DFT results

According to PET-OMat-S (machine-learned potential), Y3Tl (Pm-3m) (remark: without LO-TO splitting) has a highest optical phonon frequency at Γ of 158 cm-1.
According to DFT (PBEsol), BaZnSi (P63/mmc) (+2.4% biaxial strain in the (10-10) plane, other dimensions held) has a density of electronic states g(E) within roughly 0.2 eV on either side of the Fermi level of 0.353 states/eV per atom, a strain-induced change in total energy of 10.10 meV/atom and an avg. in-plane stress (+ = tension) of 2.516 GPa.